[DFT-r2SCAN] BaPdCuSn2 in P4/nmm: states at the Fermi level = 0.49 per eV per atom
[r²SCAN+rVV10] AuCuBa2Sb2 in P-6m2: interband ε2 (3 eV) = 7.7, interband ε2 (5 eV) = 8.3